| formula | symmetry | functional | remark | maximum zone-center phonon frequency (no LO-TO splitting) [1/cm] |
|---|---|---|---|---|
| La2NiS | Cmcm, No. 63 | DFT-PBEsol | without LO-TO splitting | 283 |
| InNiTiZn | F-43m, No. 216 | WC | without LO-TO splitting | 220 |
| AlGa3La | I4mm, No. 107 | PET-OMAD-S (machine-learned potential) | doubtful: it relaxed to a cell whose proportions differ from the given one's by over 8%; without LO-TO splitting | 322 |
| Nb4Si3W | I4/mcm, No. 140 | PET-OMat-S (machine-learned potential) | without LO-TO splitting | 412 |
| Au3Ag2In | P2/m | PET-OMAD-S (machine-learned potential) | doubtful; without LO-TO splitting | 150 |
| CCoCr2 | Pnma, No. 62 | MACE-MPA-0 (machine-learned potential) | without LO-TO splitting | 517 |
| CoLa4Te2 | I4/mmm, No. 139 | DFT-PBEsol | without LO-TO splitting | 160 |
| HfNi6Si6 | P6/mmm | SevenNet-0 (machine-learned potential) | without LO-TO splitting | 501 |